r2SCAN with HSE06 band edges run on LiGeBO4 (space group I-4), Ge on Li's site, in the growth that favours it most (remark: further charges may be stable) finished: formation energy with the Fermi level at midgap = 2.35 eV
r2SCAN with HSE06 band edges run on ordered Sc₀.₂₅Al₀.₇₅N (space group #8), C_N, site 2a at 0.3 0 0.29, in the growth that favours it most finished: formation energy with the Fermi level at midgap = 1.05 eV
r2SCAN+rVV10 with HSE06 band edges run on AgYTe₂ (space group #113), V_Y, in the growth that favours it most finished: formation energy with the Fermi level at midgap = 0.62 eV
r2SCAN with HSE06 band edges run on ZnAgPS₄ (space group #33), V_S, site 4a at 0.17 0.95 0.85, in the growth that favours it most (remark: further charges may be stable) finished: formation energy with the Fermi level at midgap = 1.55 eV
r2SCAN with HSE06 band edges run on ZnBiO₃ (space group #146), V_Zn, site 3a at 0 0 0.77, in equilibrium with the phases into which the crystal would decompose (remark: further charges may be stable) finished: formation energy with the Fermi level at midgap = 0.23 eV
r2SCAN with HSE06 band edges run on TaBa₃NaO₆ (space group #167), V_Ta, in the growth that favours it most (remark: further charges may be stable) finished: formation energy with the Fermi level at midgap = 2.37 eV
r2SCAN+rVV10 with HSE06 band edges run on ordered CdTe₀.₇₅Se₀.₂₅ (space group #25), Se_Cd, site 1a at 0 0 0, in the growth that favours it most (remark: further charges may be stable) finished: formation energy with the Fermi level at midgap = 1.70 eV
r2SCAN with HSE06 band edges run on ZrCu₂Na₂S₄ (space group #12), V_S, site 4i at 0.2 0 0.2, in the growth that favours it most (remark: further charges may be stable) finished: formation energy with the Fermi level at midgap = 1.68 eV
r2SCAN with HSE06 band edges run on forsterite (Mg2SiO4) (space group Pnma), Al on Si's site, in the growth that favours it most (remark: further charges may be stable) finished: formation energy with the Fermi level at midgap = 0.37 eV
r2SCAN with HSE06 band edges run on Ga₄CdAs₄S (space group #160), Fe_Ga, site 3a at 0 0 0.6, in the growth that favours it most finished: formation energy with the Fermi level at midgap = 0.64 eV
r2SCAN with HSE06 band edges run on BaSi₂P₂ (space group #105), C_P, in the growth that favours it most finished: formation energy with the Fermi level at midgap = 2.50 eV
r2SCAN+rVV10 with HSE06 band edges run on SnCdAg₂S₄ (space group #7), N_S, site 2a at 0.86 0.18 0.5, in the growth that favours it most finished: formation energy with the Fermi level at midgap = 3.60 eV